Calculated properties

GaBAl2N2P2 (space group Pm, no. 6)
functional: PET-OMAD-S (machine-learned potential)
vL (polycrystal): 8.186 km s⁻¹
S-wave velocity of the polycrystalline material: 4.574 km s⁻¹
Debye temperature derived from elastic moduli: 641.4 K